Within DFT-LDA, a nanosheet of CrSBr is found to have a largest on-site spin moment of 2.785 μ_B. A neutral Ba vacancy (V_{Ba}) in Ba2SnTiO6 (Amm2) (cell size N_atoms = 30) was studied in r2SCAN meta-GGA, where its largest on-site spin moment equals 0.169 μ_B. A nanosheet of MnPS3 (C2/m) (2 monolayers) was studied in HSE06 hybrid DFT (remark: not the ground state), where its largest on-site spin moment equals 4.499 μ_B. Within DFT (PBEsol), a (110) film of EuO (about 9 Å thick, with Gd for the outermost Eu) is found to have a largest on-site spin moment of 6.778 μ_B.